Simulation summary

A W atom (bonded to O and 4 Cl, and to O of the surface) of intact adsorbed WOCl4 on Ru(0001)-(2×2) with 0.25 ML of O in hcp sites (areal coverage of 0.99 per square nanometer) was studied in r²SCAN+rVV10 (remark: at best metastable, as a reacted form is lower), where its bond length d(W-O) equals 1.75 angstrom, its smallest bonded W–Cl distance equals 2.30 angstrom, its largest bond length d(W–Cl) equals 2.62 angstrom, its length of the W-O bond to the substrate equals 2.02 angstrom and its perpendicular height above the outermost heavy atom of the adsorbate-free substrate equals 1.5 angstrom.